{"compound": "HfPd2Cu (110) surface", "space_group": "P4/mmm", "system": "9.4 Å thin film", "method": "DFT-HSE06", "computed electronic band gap [eV]": 0.00}
{"compound": "TiMoAuAl", "space_group": "Pmmm", "system": "point defect Nb_{Ti}, 1 out of 8", "method": "PET-OMat-S (machine-learned potential)", "substitution energy E_sub [eV]": 0.58}
{"compound": "CmCl3", "space_group": "P6_3/m", "method": "DFT-r2SCAN", "atomic volume [Å3/atom]": 25.2}
{"compound": "In3PSb2", "space_group": "P-3m1", "method": "MS-B86bl", "remark": "doubtful", "DOS within ~0.2 eV of EF [states/eV per atom]": 0.437}